| Crystal | Symmetry | Functional | Imaginary part of the film's refractive index at 365 nm | n$_{film}$(365 nm) |
|---|---|---|---|---|
| Mg-Mn-Co compound Mg$_3$Mn$_2$Co$_7$ | R$\bar{3}$m | r2SCAN, with independent particles | 2.59 | 1.73 |
| monoclinic RuLaCa2O6 | Pc | r2SCAN with the gap of HSE06, with independent particles | 0.28 | 2.43 |
| manganese cobalt silicide (Mn$_2$Co$_3$Si) | Cmmm | r2SCAN, with independent particles | 3.34 | 3.05 |
| V$_5$GeB$_2$ | I4/mcm | r2SCAN, with independent particles | 2.69 | 3.06 |
| gallium selenide (Ga$_3$Se$_4$) | P$\bar{4}$3m | r2SCAN+rVV10, with independent particles | 0.75 | 3.02 |
| MgAl$_2$GeN$_4$ | Pmn2$_1$ | r2SCAN with the gap of HSE06, with independent particles | 0.00 | 2.16 |
| scandium nickel boride (ScNiB$_4$) | Pbam | r2SCAN, with independent particles | 2.11 | 2.90 |
| RbRhPb4 | I4/mcm | r2SCAN, with independent particles | 2.72 | 2.52 |
| calcium niobium oxide (CaNb$_4$O$_8$) | Cm | r2SCAN, with independent particles | 1.08 | 2.31 |
| Ca-Tl-Pb compound CaTlPb$_2$ | P4$_2$/mmc | r2SCAN, with independent particles | 2.59 | 0.86 |
| CaLa2In3 | P-3m1 | r2SCAN, with independent particles | 2.38 | 1.55 |
| Sr2Hf3O8 | C2/m | r2SCAN with the gap of HSE06, with independent particles | 0.00 | 1.94 |
| orthorhombic tungsten monoboride | - | r2SCAN, with independent particles | 2.50 | 2.22 |
| Mg-Zn-Ga compound Mg$_3$Zn$_2$Ga$_3$ | Cmcm | r2SCAN, with independent particles | 4.08 | 1.23 |
| double perovskite strontium copper tellurate | - | r2SCAN+U with the gap of HSE06, with independent particles | 0.00 | 2.17 |
| Al5Sb3Te3 | Pmm2 | r2SCAN with the gap of HSE06, with independent particles | 1.03 | 4.09 |